[PBE+D3(BJ)] hexagonal Hf1 Se2 Te2 W1 [P-6m2, #187], keeping the WMoSe2Te2 lattice: density of states within about 0.2 eV of the Fermi level = 0.684 states/eV per atom